r2SCAN+rVV10 predicts that HF adsorbed on the bare (111) surface of Si in a (2×2) adatom plus rest-atom reconstruction (coverage 0.65 per nm², intact) (remark: at best metastable, as a reacted form is lower in r2SCAN+rVV10) has a min. nonbonded d(H···Si), H in adsorbate, Si in surface of 2.26 Å and a largest-magnitude change in F-H bond length on adsorption (signed) of 0.034 Å.

r2SCAN+rVV10 predicts that SiHMe3 adsorbed on α-quartz SiO2(0001) with 9.7 geminal silanols per nm² (coverage 0.70 per nm², intact) has a min. nonbonded d(H···Si), H in adsorbate, Si in surface of 3.04 Å.